{"formula": "GaN", "case": "Li_Ga-F_i, charge -2, spin 1/2, about Cs symmetry, nucleus: N with 3 Ga at 1.88 to 1.93 Å, with the most spin", "xc": "DD-PBE0 on HSE06 geometries", "¹⁴N Fermi contact hyperfine constant [MHz]": 32.1, "¹⁴N anisotropic hyperfine constant b (A∥ = a + 2b) [MHz]": 38.4, "¹⁴N quadrupole coupling constant e²qQ/h [MHz]": 3.72, "∫(ρ↑ − ρ↓) dV over the atom's Voronoi cell [electrons]": 0.785}
{"formula": "Si2N2O", "sg": "Cmc21", "case": "Al on Si's site next to B on Si's site, charge -1, spin 1/2, about C1 symmetry, nucleus: N with 3 Si at 1.72 to 1.74 Å, 2.85 Å from the atom with the most spin", "xc": "PBEsol on HSE06 geometries", "¹⁴N Fermi contact hyperfine constant [MHz]": 3.70, "¹⁴N anisotropic hyperfine constant b (A∥ = a + 2b) [MHz]": 2.09, "¹⁴N quadrupole coupling constant e²qQ/h [MHz]": -1.95, "∫(ρ↑ − ρ↓) dV over the atom's Voronoi cell [electrons]": 0.040}
{"formula": "β-Si3N4", "sg": "P63/m", "case": "Sc on Si's site, charge 0, spin 1/2, about Cs symmetry, nucleus: N with 3 Si at 1.71 to 1.74 Å, 2.74 Å from the atom with the most spin, mean of 2 alike", "xc": "r2SCAN on HSE06 geometries", "remark": "in a test radical the isotropic part was over 25% off the all-electron value", "¹⁴N Fermi contact hyperfine constant [MHz]": 0.70, "¹⁴N anisotropic hyperfine constant b (A∥ = a + 2b) [MHz]": 1.56}
{"formula": "AlN", "case": "Ni_Al, charge -2, spin 1/2, about Cs symmetry, nucleus: N with 4 Al at 1.88 to 1.90 Å, 3.18 Å from the atom with the most spin", "xc": "DD-PBE0 on HSE06 geometries", "¹⁴N Fermi contact hyperfine constant [MHz]": 2.44, "¹⁴N anisotropic hyperfine constant b (A∥ = a + 2b) [MHz]": 0.50, "¹⁴N quadrupole coupling constant e²qQ/h [MHz]": -0.08, "∫(ρ↑ − ρ↓) dV over the atom's Voronoi cell [electrons]": 0.008}
{"formula": "α-Al2O3", "sg": "R-3c, No. 167", "case": "N_O-Y_Al, charge 0, spin 1/2, about C1 symmetry, nucleus: N with 3 Al at 1.88 to 1.99 Å and 1 Y at 2.31 Å, part of the defect and with the most spin", "xc": "PBEsol on HSE06 geometries", "¹⁴N Fermi contact hyperfine constant [MHz]": 17.7, "¹⁴N anisotropic hyperfine constant b (A∥ = a + 2b) [MHz]": 35.0, "¹⁴N quadrupole coupling constant e²qQ/h [MHz]": 5.52, "∫(ρ↑ − ρ↓) dV over the atom's Voronoi cell [electrons]": 0.762}
{"formula": "ZnO", "case": "N_O-Na_Zn, charge -1, spin 1/2, about C3v symmetry, nucleus: N with 3 Zn at 1.93 Å and 1 Na at 2.30 Å, part of the defect and with the most spin", "xc": "PBEsol on HSE06 geometries", "¹⁴N Fermi contact hyperfine constant [MHz]": 20.9, "¹⁴N anisotropic hyperfine constant b (A∥ = a + 2b) [MHz]": 34.1, "¹⁴N quadrupole coupling constant e²qQ/h [MHz]": 4.34, "∫(ρ↑ − ρ↓) dV over the atom's Voronoi cell [electrons]": 0.756}
{"formula": "h-BN", "case": "C_B-V_B, at the measured lattice, charge 0, spin 1, about Cs symmetry, nucleus: N with 1 C at 1.30 Å and 1 B at 1.45 Å, 2.77 Å from the atom with the most spin", "xc": "HSE", "remark": "not fully relaxed", "¹⁴N Fermi contact hyperfine constant [MHz]": 37.6, "¹⁴N anisotropic hyperfine constant b (A∥ = a + 2b) [MHz]": 5.53, "¹⁴N quadrupole coupling constant e²qQ/h [MHz]": -2.46, "η": 0.12, "∫(ρ↑ − ρ↓) dV over the atom's Voronoi cell [electrons]": 0.217, "spin-up minus spin-down s occupation in the atom's PAW sphere [electrons]": 0.027}
{"formula": "bixbyite In2O3", "sg": "Ia-3, No. 206", "case": "Ga_In-N_O, charge +2, spin 1/2, on the In site with 6 O at a mean 2.19 Å, about C1 symmetry, nucleus: N with 1 O at 1.36 Å, 1 Ga at 1.92 Å and 1 In at 2.54 Å, part of the defect and with the most spin", "xc": "r2SCAN on HSE06 geometries", "remark": "in a test radical the isotropic part was over 25% off the all-electron value", "¹⁴N Fermi contact hyperfine constant [MHz]": 53.0, "¹⁴N anisotropic hyperfine constant b (A∥ = a + 2b) [MHz]": 36.1}
{"formula": "HfZrO4", "sg": "Pc", "case": "N on O's site next to Y on Zr's site, polar orthorhombic phase, Hf and Zr in alternate (001) planes, charge +1, spin 1/2, on the O site with 2 Hf and 1 Zr at a mean 2.11 Å, about C1 symmetry, nucleus: N with 1 O at 1.36 Å, 2 Hf at 2.16 to 2.23 Å and 1 Y at 2.62 Å, part of the defect and with the most spin", "xc": "r2SCAN on HSE06 geometries", "remark": "in a test radical the isotropic part was over 25% off the all-electron value", "¹⁴N Fermi contact hyperfine constant [MHz]": 42.0, "¹⁴N anisotropic hyperfine constant b (A∥ = a + 2b) [MHz]": 35.0}
{"formula": "alpha-quartz GeO2", "sg": "P3121, No. 152", "case": "N_O-H_i, charge +1, spin 1/2, about C1 symmetry, nucleus: N with 1 H at 1.04 Å and 2 Ge at 1.91 to 1.92 Å, part of the defect and with the most spin", "xc": "r2SCAN on HSE06 geometries", "remark": "in a test radical the isotropic part was over 25% off the all-electron value", "¹⁴N Fermi contact hyperfine constant [MHz]": 65.3, "¹⁴N anisotropic hyperfine constant b (A∥ = a + 2b) [MHz]": 42.8}
{"formula": "4H-SiC", "sg": "P63mc", "case": "C on Si's site next to N on C's site, 4H polytype, charge 0, spin 1/2, on the hexagonal site of C and the quasi-cubic site of Si, about Cs symmetry, nucleus: N with 3 Si at 1.77 Å, part of the defect, 2.76 Å from the atom with the most spin", "xc": "HSE", "¹⁴N Fermi contact hyperfine constant [MHz]": 8.90, "¹⁴N anisotropic hyperfine constant b (A∥ = a + 2b) [MHz]": 1.07, "¹⁴N quadrupole coupling constant e²qQ/h [MHz]": -2.45, "η": 0.11, "∫(ρ↑ − ρ↓) dV over the atom's Voronoi cell [electrons]": 0.022, "spin-up minus spin-down s occupation in the atom's PAW sphere [electrons]": 0.003}